Simulation summary

We ran r²SCAN on RbCuC2 (No. 131) and found that its ΔHf is 0.23 eV/atom.
We ran r²SCAN on Ca3Zn6Ge5 (No. 59) and found that its ΔHf is -0.38 eV/atom.
We ran r²SCAN on CsCd2F6 (No. 162) and found that its ΔHf is -2.26 eV/atom.
We ran r2SCAN+U on CaFeF6 (No. 2) and found that its ΔHf is -2.90 eV/atom.
When TiNb2Sb (Ama2) is calculated with r²SCAN, the ΔHf is -0.38 eV/atom.
We ran r²SCAN on Sr3Ir4Zn2 (No. 12) and found that its ΔHf is -0.38 eV/atom.
When Ba2NiReO6 (No. 225) is calculated with r2SCAN+U, the ΔHf is -2.40 eV/atom.
We ran r²SCAN on K3BiHg2O6 (No. 12) and found that its ΔHf is -1.12 eV/atom.
We ran r2SCAN+rVV10 on RbMnSbTe3 (P21/m) and found that its ΔHf is -0.62 eV/atom.
We ran r²SCAN on Ca2Ag2Si (No. 15) and found that its ΔHf is -0.35 eV/atom.
When LaYIr (No. 12) is calculated with r²SCAN, the ΔHf is -0.68 eV/atom.
When Sr3ZnTc2O9 (P-3m1) is calculated with r²SCAN, the ΔHf is -2.35 eV/atom.
We ran r2SCAN+rVV10 on K3InPa2Te6 (No. 12) and found that its ΔHf is -1.08 eV/atom.
We ran r²SCAN on Ca2CuGa2 (No. 12) and found that its ΔHf is -0.43 eV/atom.
When In2SnI2Br2 (C2/m) is calculated with r2SCAN+rVV10, the ΔHf is -0.61 eV/atom.
When HfRhIrIn (No. 216) is calculated with r²SCAN, the ΔHf is -0.79 eV/atom.
When C28H32N2O4S4 (No. 2) is calculated with r2SCAN+rVV10, the ΔHf is -0.13 eV/atom.
When TlThCl5 (No. 71) is calculated with r2SCAN+rVV10, the ΔHf is -2.08 eV/atom.
When BaVO3 (No. 20) is calculated with r2SCAN+U, the ΔHf is -2.91 eV/atom.
We ran r²SCAN on LaCrO4Br (No. 12) and found that its ΔHf is -2.48 eV/atom.
We ran r²SCAN on IrPtB (No. 11) and found that its ΔHf is -0.21 eV/atom.
We ran r²SCAN on NaAg2BiO4 (No. 129) and found that its ΔHf is -0.82 eV/atom.
When MnRuIrSi (No. 216) is calculated with r²SCAN, the ΔHf is -0.58 eV/atom.
We ran r2SCAN+U+rVV10 on Rb2MnSnI6 (No. 148) and found that its ΔHf is -1.07 eV/atom.